Compound	Space group	Case	Method	Result	measured
monoclinic ordered In$_{0.5}$Al$_{0.5}$P$_{0.25}$As$_{0.75}$ (010)	Cm	slab thickness = 8.2 Å	PBEsol+D3	ionization energy 5.17 eV	-
La2YScO6	Cm	(010) surface, 5.6 Å film	LDA	mean distance to the nearest neighbour 2.128 Å; distance between the film's outermost nuclei 4.292 Å; shortest distance between two atoms 1.917 Å	-
Nowotny–Juza lithium zinc phosphide	-	-	PBE	lattice constant a 5.747 Å; density 3.614 g/cm³; mean distance to the nearest neighbour 2.489 Å; mean distance from P to its 8 nearest neighbours 2.489 Å	a = 5.78 Å (antifluorite type)
CdSnMoO6	P312	neutral H interstitial, 27-atom cell	r2SCAN	net spin moment of the cell 1 μB; largest spin moment on one atom 0.374 μB	-